First-principles data

(010)-oriented Ni₂CaP₄ surface (space group Fddd), slab thickness = 4.6 Å; r2SCAN+rVV10; surface energy per unit area: 1.20 J m⁻²
ordered In₀.₇₅Ga₀.₂₅P (space group R3m), silicon incorporated on the phosphorus sublattice (Si(P)) (site 4 of 8), 1 out of 24; r2SCAN meta-GGA; ΔE_sub: 2.01 eV
(101)-oriented Al₃CoRu₂ surface (space group P4/mmm), slab thickness = 13.9 Å; r2SCAN meta-GGA; DOS near E_F (about ±0.2 eV): 0.709 states/eV per atom
Mg₅SrSe₅S (space group Cm); HSE06 hybrid DFT; calculated E_gap: 3.14 eV
(100)-oriented calcium hafnium sulfide surface (space group Pnma), slab thickness = 13.9 Å; HSE06 hybrid DFT; calculated E_gap: 2.77 eV
D019 InTi₃ (space group P6₃/mmc), calcium incorporated on the indium sublattice (Ca(In)), 1 out of 6; HSE03; DOS near E_F (about ±0.4 eV): 0.861 states/eV per atom
Pd₃RuSi₃Ge (space group Pm); DFT (PBEsol); DOS near E_F (about ±0.4 eV): 0.288 states/eV per atom; energy relative to the composition-weighted average of RuPd₃Ge₄ and RuPd₃Si₄ in their Pm forms: 13.51 meV per atom
Ca3Ir2Ga (space group R-3c), Li substituting for Ga, 1 in 4; r2SCAN meta-GGA; DOS near E_F (about ±0.4 eV): 0.464 states/eV per atom
(110)-oriented Al₂SbBi surface (space group I4̄2d), slab thickness = 4.4 Å; vdW-DF2; IP: 4.84 eV
Y6In2O (space group Fm-3m), Pb substituting for In, 1 in 8; HSE03; DOS near E_F (about ±0.4 eV): 0.845 states/eV per atom
Mo₄WNb₃ (space group P4/mmm), bismuth incorporated on the tungsten sublattice (Bi(W)), 1 out of 4; r2SCAN meta-GGA; ΔE_sub: 2.96 eV
Al₄Co₂TaTi (space group P4mm), zinc incorporated on the aluminum sublattice (Zn(Al)) (next to 4 Co and 4 Ti), 6.25% Zn doping; r2SCAN meta-GGA; cell length a: 3.834 Å; lattice parameter c: 7.809 Å; average distance from the dopant site to its 8 nearest neighbors: 2.613 Å; change in average atomic volume: -0.223 %
Sb₆S₄Se₂Te₃, neutral sulfur-on-selenium antisite defect (S(Se)) (3-fold site) in a sheet, periodic cell with 30 atoms; r2SCAN meta-GGA (remark: doubtful); IP: 5.12 eV
(0001)-oriented Pt₂Te surface (space group P6₃/mmc), slab thickness = 13.0 Å; r2SCAN meta-GGA; calculated E_gap: 0.00 eV
(001)-oriented PdLa₂As surface (space group Cmcm), slab thickness = 8.7 Å; rMS-RPBEl; electron work function: 2.67 eV
CrRbCs₂F₆ (space group Fm3̄m); DD-RSH-CAM; magnetic moment: 0.30 μB per atom
In3Al2P5 (space group Cm), Pb substituting for Al (site 1 of 2), 1 in 6; DFT (PBEsol); ΔE_sub: 1.83 eV
In2GaBSb4 (space group Pmm2), Cd substituting for In, 1 in 8; r2SCAN+SOC (remark: doubtful: it includes the strain energy of another functional's geometry); ΔE_sub: 0.37 eV
PdPt₂F₉ (space group P321); PBEsol+DMFT; largest local d moment surviving at long times in the paramagnet: 1.603 Bohr magnetons; largest instantaneous d-shell magnetic moment: 1.789 Bohr magnetons
Rh₂K₂SeS₃ (space group Cm); r2SCAN meta-GGA; enthalpy of formation: -0.93 eV/atom
lithium peroxide (space group C2/m); DFT (PBEsol); Voigt–Reuss–Hill shear modulus: 35.24 GPa; polycrystalline Young's modulus (Hill): 90.76 GPa; ν_VRH: 0.288; v_L (polycrystal): 7.401 km/s; aggregate shear-wave velocity V_S: 4.041 km/s; θ_D from the mean sound velocity: 649.3 K
Cu₅Ge (space group C2/m), neutral missing copper atom (V(Cu)) (site 1 of 3), 36-atom supercell, Cu-rich conditions; HSE06 hybrid DFT (remark: doubtful: it includes the strain energy of another functional's geometry); defect formation energy: 0.83 eV
GaRuSr₄O₈ (space group Cmmm); HSE06 hybrid DFT (remark: not the ground state); calculated largest eigenvalue gap in the neighborhood of the Fermi level: 2.263 eV; calculated HOMO-LUMO energy gap ΔE_HL: 2.263 eV; maximum atom-resolved spin moment: 1.804 Bohr magnetons
FeCa₃N₃ (space group P6₃/m), neutral missing iron atom (V(Fe)), 28-atom supercell, elemental reference states; DFT (PBEsol); defect formation energy: 4.03 eV